Computed values

| compound | space group | case | method | remark | result |
|---|---|---|---|---|---|
| TaSi2 (tantalum disilicide) | No. 180 | vacancy-assisted La migration, substituting for Si, as a complex with a vacant Si site | PBEsol on r²SCAN geometries | not checked against measurements | binding energy of the solute–vacancy pair (positive values mean binding) 2.90 eV |
| diffusion of the pair of substitutional Cl and a vacancy on Sc sites along the Σ5 (210)[001] symmetric tilt grain boundary in L12 Al3Sc | - | - | r2SCAN | not checked against measurements; a path might leave an antisite behind; a lower path may exist | Em along [001] 1.97 eV |
| elemental silicon-I | - | C interstitial, total spin moment of 1 μB in the +1 charge state and 0 μB in the 0 charge state | r2SCAN | - | ΔQ (+1/0) 0.81 amu^½ Å; largest atomic displacement between the +1 and 0 charge states 0.07 Å |
| wurtzite aluminium nitride | - | Ga–vacancy complex (Ga_Al–V_N), total spin moment of 0 μB in the +1 charge state and 1 μB in the 0 charge state | HISS | such values missed their lab check | vertical luminescence energy for conduction-band electron capture, initial defect charge +1 1.03 eV; vertical optical ionization energy, electron to the conduction band, initial charge state 0 2.89 eV; vertical emission energy for radiative hole capture at charge state 0 3.72 eV; vertical absorption energy for exciting a valence band electron to the defect at charge +1 5.58 eV |
| *H2O → *OH + *H on (CH3)3CN*-precovered Mo(321), 3.0 (CH3)3CN* nm⁻² | - | slab area 1.67 × 10⁻¹⁴ cm² per cell | harmonic transition-state theory on optB88-vdW//rev-vdW-DF2 | the same calculation in rev-vdW-DF2 missed its lab check on clean surfaces' barriers; the layer has a lower arrangement that the search missed; counts from the reactant's rearranged layer; the top may be too high, as its layer is in a higher form than the reactant's; the search may have missed a lower arrangement of the layer | log10 of the reverse rate constant in s⁻¹ at 300 °C, per site at unit coverages -5.0 |
| Ru(CH3C(CH)C(CH2)CH3)* on Al/Ru-terminated RuAl(110) | - | - | RPBE//rev-vdW-DF2 | the same calculation in rev-vdW-DF2 missed its lab check; some starts fell apart, so it may be short-lived | ΔEf (vs. Ru(s), CH4(g), H2(g)) 7.49 eV |
| cleavage by HF with H3PO4 of the Si–N bond of Si(OSiH3)(NH2)2–NHSiH3, a silicon oxynitride cluster, in aqueous medium | - | associative reaction path, 1 M etchant as a preformed complex, 3 added explicit waters | LC-ωPBE-D3(BJ)/SMD//B3LYP-D4 | this method missed its lab check | Gibbs energy of activation Δ‡G for TS1 measured from the isolated reactants (formation of the Si-F bond, 25 °C) -2.9 kJ/mol; ΔG(INT1, adduct) at 25 °C relative to separated reactants -51.1 kJ/mol; relative Gibbs energy of the adduct INT2 (25 °C, separated reactants as zero) -77.2 kJ/mol; relative Gibbs energy of the third transition state (Si-O bond formation, 25 °C, separated reactants = 0) -40.3 kJ/mol; Gibbs energy of the third reaction intermediate (adduct) minus the summed Gibbs energies of the individual reactants at 25 °C -74.2 kJ/mol; G(TS4) − G(separated reactants) at 25 °C (TS4 involving 2 H transfers) -66.3 kJ/mol |
| Al(111) (clean surface) | - | surface Al atom (bonded to 3 Al, and to F and N of the adsorbate; 1.1 Å above the adsorbate-free surface's top heavy atom) beside reacted NF3 (split into N (on Al) and 3 × F (on Al)), adsorbed at a surface density of 0.91 × 10¹⁴ per cm² | PBEsol ΔSCF on r²SCAN+rVV10 geometries | its lab check passed, but had no case like this; other products may be lower | BE(Al 2p3/2) relative to the Fermi edge with single-line experimental calibration 73.08 eV; Al 2p3/2 chemical shift referenced to the substrate's own Al 2p3/2 line 0.43 eV |
| hydroxylated monoclinic ZrO2(-111), with 4.5 bridging OH per nm² | - | C atom (in C6H17N2OZr; bonded to 3 H and N; one of 2 alike) of the adsorbed product of the step O-Zr(NEtMe)3* + H2O → O-Zr(NEtMe)2(OH)* + HNEtMe (earlier: Zr(NEtMe)4 binds at O-H and loses NEtMe as HNEtMe), coverage 0.75 per nm² | HSE06 ΔSCF on r²SCAN+rVV10 geometries | not checked against measurements; the product may have lower forms | core-electron binding-energy shift, C 1s, relative to C bonded to 3 H and N in Zr(NEtMe)4 gas, averaged over 4 such sites -0.60 eV |
| zinc-blende indium monophosphide | - | Mg–O complex (Mg_In–O_P), global-minimum configuration found for each charge state | DD-r²SCAN | - | lowest principal value of the force dipole tensor at defect charge q = 0 (positive when it dilates the crystal) -11.9 eV; middle principal value of the elastic dipole tensor Pij at q = 0 (positive = expands the crystal) -11.9 eV; largest eigenvalue of the defect force-dipole tensor at charge 0 (positive when the defect expands the lattice) -11.6 eV |
| Bi on C(111) diamond fully capped with H (one per top C atom), single-adatom limit | - | - | transition-state theory on r²SCAN+rVV10 | this method missed its lab check on barriers; a barrier under about 0.01 eV isn't resolved; the prefactor is assumed, and may be tenfold off; only a scale, as the barrier is under 3 kT | jump rate per path along the easiest diffusion direction at 25 °C 6.2e+12 s⁻¹; jump rate per path along the easiest diffusion direction at 100 °C 7.8e+12 s⁻¹; jump rate per path along the easiest diffusion direction at 250 °C 1.1e+13 s⁻¹; jump rate per path along the easiest diffusion direction at 400 °C 1.4e+13 s⁻¹ |
| beta-trisilicon tetranitride | No. 176 | Al–C complex (Al_Si–C_Si), N↑ − N↓ equivalent to 1 μB at q = 0 and 0 μB at q = -1, higher-lying local minimum at q = -1 | HISS | from an extrapolated curve; such barriers missed their lab check, and real ones can be far lower | Eb,p (classical, CC diagram, q = -1 before capture) 0.46 eV |
| O interstitial near the amorphous Al2O3/amorphous In3GaZn2O8 interface | - | within amorphous Al2O3, 1.5 Å off interface 2, attached to 2 O in charge state q = +2, to 2 Al and 1 Ga in charge state q = -2 | r2SCAN | one site in one model; shallow levels aren't counted; the defect moves or rebonds away from this site; its depth differs with its charge | stable charge state at the a-In3GaZn2O8 VBM 1 e; stable charge q with the Fermi energy at the amorphous In3GaZn2O8 conduction-band edge -2 e |
| amorphous multicomponent oxide with In, Ga and Zn cations in a mole ratio of 1:1:4 | - | Zn atom (bonded to 5 O; 3.60 Å from the defect) at interstitial H (charge -1; as H on metal; nearest metals Zn at 1.6 Å, Ga at 2.2 Å, Ga at 2.6 Å, Ga at 3.0 Å and Zn at 3.1 Å) | HSE06 on r²SCAN geometries | such values missed their lab check; a learned potential made the glass; usually not the lowest form at this charge; includes a lasting rearrangement of the glass | ⁶⁷Zn NQCC (C_Q) 18.2 MHz |
| the reaction Co(tmeda)Cl2* → Co(tmeda)Cl* + Cl* on Co/Si-terminated CoSi(100) precovered with 10.2 H per nm² | - | 1.56 nm² cell, tmeda: tetramethylethylenediamine | harmonic transition-state theory on RPBE//rev-vdW-DF2 | may be too fast, as any rise to the separated fragments isn't counted | log10 γ (reaction probability per gas-phase collision with the surface, no blocking by the layer, 300 °C) -21.8 |
| amorphous multicomponent oxide with In, Ga and Zn cations in a mole ratio of 3:1:1 | - | O atom (neighbours Ga at 1.82 Å (which has 4 O), Zn at 1.97 Å (4 O), In at 2.11 Å (5 O)), pristine, quenched model 7, 1 eV broadening, energies calibrated against the measured ZnO peak | r²SCAN with a full core hole | not checked against measurements; a learned potential made the glass | O K-edge absorption cross section at the 1st of 3 peaks 0.97 Mb; X-ray absorption cross-section σ at the 2nd of 3 O K-edge peaks 1.01 Mb; peak absorption cross section σ_peak at the oxygen K edge (3rd peak out of 3) 0.49 Mb |
| CH3CHCHC(ads) → CH2CHCHC(ads) + H(ads) on tetragonal MoSi2(110) (Mo/Si termination) | - | - | harmonic transition-state theory on rev-vdW-DF2 | this method missed its lab check on barriers | base-10 logarithm of the forward reaction rate constant in s⁻¹ at 200 °C 2.0; base-10 logarithm of the forward reaction rate constant in s⁻¹ at 300 °C 3.8; base-10 logarithm of the forward reaction rate constant in s⁻¹ at 400 °C 5.2; log10 of the reverse rate constant in s⁻¹ at 300 °C, per site at unit coverages 6.3 |
| gas-phase reaction of NbBr5 with (CH3)3CNH2 to form Nb((CH3)3CNH)Br4 by proton transfer and HBr elimination | - | - | ωB97X-D3(BJ) | - | singlet TS entropy relative to isolated reactants (T = 298 K, p = 1 bar) -182.0 J/(mol K); ZPE contribution to ΔH‡ relative to the separated reactants on the singlet surface -11.3 kJ/mol |
| glassy Ga2O3 | - | H atom (neighbours Ga at 1.58 Å (which has 3 O), Ga at 1.73 Å (5 O); nearest O at 2.46 and 2.48 Å) at an O vacancy with one H 3.4 Å away (charge 0; as H on metal; the missing O was bonded to 3 Ga; the metals nearest to the vacant site are Ga at 2.2 Å, Ga at 2.4 Å, Ga at 2.6 Å, Ga at 3.1 Å and Ga at 3.3 Å) | LAK on r²SCAN geometries | a learned potential made the glass; this form is never the stable one in HSE06 | local s spin magnetization inside the PAW sphere 0.003 electrons |
| Ni | Fm-3m | Pd migration by the vacancy mechanism, path: the lowest for long-range travel, on Ni's site, paired with a vacancy of Ni | RPBE | a rival form or path lies close; this method missed its lab check | volume of migration, defined as +∂Em/∂p 1.4 Å³; lowest slope of migration energy vs. tensile biaxial strain in the (111) plane among hop orientations -49 meV/%; highest slope of migration energy vs. tensile biaxial strain in the (111) plane among hop orientations 6 meV/%; min. dE_m/dε over orientations (uniaxial stress ∥ [100], tensile ε > 0) -79 meV/%; maximum strain derivative of the migration barrier over orientations, uniaxial stress along [100] (tensile strain positive) 33 meV/% |
| the aqueous cleavage of the In-N bond of InF2(H2O)-NHIn(OH)2(H2O) (a cluster model of InN) by HF2⁻ | - | 3 further explicit waters, etchant at 1 mol/L, a path on which the metal first binds the new group | ωB97M-V/SMD//B3LYP-D4 | this method missed its lab check; the metal has fewer neighbors than in many solids, so may react far more easily than its film; the metal may hold too few waters; ωB97M-V's barriers on metals are below measured ones; forms with a further bridge, which can be much lower, were left out | gas-phase electronic term ΔE‡_gas of the Gibbs energy of activation at 25 °C 0.8 kJ/mol; ΔΔG‡_solv (continuum model, 25 °C) 73.9 kJ/mol; ΔZPE term of the free-energy barrier ΔG‡ at 25 °C -3.6 kJ/mol; ΔH‡_thermal (25 °C, excl. ZPE) -3.4 kJ/mol; −TΔS‡ at 25 °C 6.8 kJ/mol |
| near-interface Ga vacancy, SiO2 on the polar faces of Al0.25Ga0.75N | - | 3.9-Å depth in Al0.25Ga0.75N relative to interface 2, (000-1) (N-polar) Al0.25Ga0.75N face adjoining SiO2, bonded to 4 N atoms | HISS | one site in one model; the defect moves or rebonds away from this site; includes a wider rearrangement of the stack; not converged with the cell's size; the same calculation in HSE06 missed its lab check | thermodynamic charge-state transition energy (+4/+3) from the valence band top of Al0.25Ga0.75N 0.52 eV |
| GeSe2 with an amorphous structure | - | reaction Se-Se + H2 → Se-H + H-Se of one molecule with one Se-Se bond, at one 2.41 Å bond picked for a low transition state, with the attacked Se bonded to 1 Ge and 1 Se, and the leaving Se to 1 Se and 1 Ge at an angle of 96° to the bond | PBE0-D3(BJ) on r²SCAN+rVV10 geometries | the same calculation in r2SCAN+rVV10 missed its lab check on reaction energies; a learned potential made the glass; other bonds change too | overall reaction energy from the free gas molecule and guest-free glass to the product (negative if downhill) -0.20 eV |
| Br-adsorbed GaAs(110) (θ = 5.9 Br/nm², initially adsorbate-free surface) | - | removal of one surface atom as AsBr3(g), periodic surface cell, 1.35 nm² in area | r²SCAN+rVV10 | not checked against measurements; a rebuilt layer, which a real surface needn't reach; an upper bound | removal energy of the most easily removed site found, with surface species providing any ligands 4.33 eV |
| BeCu | No. 221 | (211) surface, relaxed 1×1 slab, Cu–Be-terminated on both sides, thickness 16.4 Å, interlayer spacing 1.09 Å at the cleavage plane | r2SCAN | - | E_vac − EF 4.49 eV |
| In2O3 with an amorphous structure | - | reaction In-O + CH3OH → In-OCH3 + H-O of one molecule with one In-O bond, for one 2.24 Å bond chosen for a low-energy transition state, attacked In bonded to 5 O, leaving O bonded to 4 In at 97°, 101° and 135° to that bond | r²SCAN+rVV10 | this method missed its lab check on reaction energies; a learned potential made the glass; other bonds change too; the search is unsure in glasses with a metal; the molecule falls apart with no barrier | ΔG of reaction at 25 °C, 1 bar per gas 2.38 eV; ΔG of reaction at 400 °C, 1 bar per gas 3.18 eV; ΔG of reaction at 900 °C, 1 bar per gas 4.21 eV |
| indium gallium oxide (amorphous, 1 In per 2 Ga) | - | Ga atom (bonded to 5 O; 3.36 Å from the defect) at interstitial H (charge -1; as H on metal; nearest metals Ga at 1.6 Å, Ga at 2.2 Å, Ga at 2.6 Å, In at 2.8 Å and Ga at 3.1 Å) | LAK on r²SCAN geometries | such values missed their lab check; a learned potential made the glass; usually not the lowest form at this charge | gallium-71 quadrupolar coupling C_Q 20.9 MHz |
| hydroxylated α-Al2O3(0001) slab carrying 15.3 bridging OH groups per square nanometer of surface | - | C atom (in a molecule with no bond to the surface; bonded to 2 H, O and C; one of 3 alike) of intact adsorbed (3-aminopropyl)triethoxysilane, adsorbed at a surface density of 0.73 × 10¹⁴ per cm² | r²SCAN ΔSCF on r²SCAN+rVV10 geometries | not checked against measurements | core-level C 1s binding-energy shift (relative to C bonded to 2 H, O and C in gaseous APTES) -0.49 eV; initial-state part of the C 1s shift (relative to C bonded to 2 H, O and C in gaseous APTES) 0.35 eV; final-state (screening) part of the C 1s shift (relative to C bonded to 2 H, O and C in gaseous APTES) -0.84 eV |
| am-SiO2 with a surface OH concentration of 4.1 per nm² | - | C atom (in C6H18N3Sn; bonded to 3 H and N; one of 6 alike) of the adsorbed product of the step O-H* + Sn(NMe2)4 → O-Sn(NMe2)3* + HNMe2, adsorbed at a surface density of 0.69 × 10¹⁴ per cm² | HSE06 ΔSCF on r²SCAN+rVV10 geometries | not checked against measurements; one small patch, and a learned potential made the glass; the surface is metastable, as it has a lower form; the product may have lower forms | C 1s core-level shift relative to C bonded to 3 H and N in gas-phase Sn(NMe2)4 0.46 eV |
| Ir(CH3C(O)CHC(CH2)O)(acac)2 adsorbed on Ir(100) | - | acac: acetylacetonate | rev-vdW-DF2 | - | net adsorbate charge (Bader partitioning of the electron density) -0.96 e; adsorption-induced work function change at a coverage of one adsorbate per 1.86 nm² -1.46 eV; maximum harmonic vibrational wavenumber of the adsorbate 3069 cm-1 |
| near-interface regular La–O bond, a-La2O3 on a-SiO2 | - | 0.1 Å into the amorphous SiO2 from interface 1, total charge 0, reaction: La-O + H2O → La-OH + H-O | HISS + transition-state theory with a kT/h prefactor | one path at one site in one model; the bonds that change differ from those named; not checked against measurements | log10 kf (kf in s⁻¹, ZPE-corrected) at 125 °C -23.5; log10 kf (kf in s⁻¹, ZPE-corrected) at 400 °C -8.4; log10(k_rev/s⁻¹) with zero-point energy correction at 125 °C 10.5; log10(k_rev/s⁻¹) with zero-point energy correction at 400 °C 11.7 |
| bare RuO2(110) | - | ordered monolayer of the phosphonic acid C8H19O3P (R-PO(OH)2 → RPO3H* + H*, R = octyl, H* on a surface anion) | rev-vdW-DF2 | not checked against measurements; r2SCAN+rVV10's magnetism here may be an artefact; a small difference, which magnifies errors; at one density or more, not every molecule is bonded to the surface; at one density or more, protons moved, so the layer isn't quite the equation's product; at one density or more, without spin, though the layer may be magnetic | ΔE_rxn per additional molecule for a coverage change from 3.40 to 5.10 nm⁻² (exothermic if negative) -1.8 eV |